{"compound": "rhombohedral SnGe3C4", "space_group": "R-3m, rhombohedral", "method": "PBE0+D3(BJ)-ATM", "calculated band gap [eV]": 1.45}
{"compound": "α-FePO4", "space_group": "P3121", "method": "B3LYP", "remark": "not the ground state", "calculated band gap [eV]": 3.90}
{"compound": "AsSbSeTe2", "system": "2D sheet", "method": "DFT-HSE06", "calculated band gap [eV]": 0.92}
{"compound": "wurtzite aluminum antimonide", "method": "HSE06@PBE", "calculated band gap [eV]": 1.52, "measured": "AlSb (phase not stated): band gap 1.6 eV (indirect, conduction minimum at X)"}
{"compound": "In4PAs3", "space_group": "R3m", "system": "+2.4% uniaxial strain along [11-20]", "method": "DFT-HSE06", "calculated band gap [eV]": 0.44}
{"compound": "BaI2", "space_group": "Pnma", "method": "DFT-PBEsol", "calculated band gap [eV]": 3.15}
{"compound": "rhombohedral LaSb5O12", "space_group": "R-3m, rhombohedral", "method": "HSE06@PBE", "calculated band gap [eV]": 4.52}
{"compound": "monoclinic indium germanate", "system": "under biaxial strain of +3% in the (001) plane", "method": "HSE06@PBE", "calculated band gap [eV]": 3.47, "measured": "unstrained In2Ge2O7 (C2/m): band gap 4.43 eV"}